DFT results

4H-silicon carbide, F replacing C (F_{C}), 4H polytype, charge 0, spin 1/2, on the quasi-cubic site of C, about Cs symmetry
functional: HSE
total spin-up minus spin-down population of the C atoms: 0.27 electrons
total spin-up minus spin-down population of the F atoms: 0.02 electrons
total spin-up minus spin-down population of the Si atoms: 0.71 electrons